We ran DFT (r2SCAN) on ordered V-for-Mo substitution (1 per 16 Mo sites) in molybdenum in Im-3m, #229 (neutral Mo15V supercell, space group Pm-3m, uniaxial tension along [100], transverse stresses relaxed) and found that its true tensile stress σ at ε = 15% is 30.6 GPa and its true tensile stress σ at ε = 17.5% is 29.2 GPa. When tungsten substituted on a Ti site at the CSL interface between C54-type TiSi2(001) and Ru(0001) (0.79 nm² of interface per impurity atom, 1:3 surface cell coincidence, in-plane misorientation 29.9°, Ru slab strained by 2% and 1.4%, a axis shortest and c axis longest) is calculated with DFT (r2SCAN) (remark: this method missed its lab check; an idealized interface, with no sites tried inside the Ru; the conductor would break within itself first), the change in ideal work of separation per segregant atom, Rice-Wang thermodynamic model, segregant on the TiSi2 fracture surface (negative if embrittling) is 0.02 eV and the W_sep(segregated) − W_sep(clean) per unit area, solute on the TiSi2 fracture surface is 0.00 J/m2.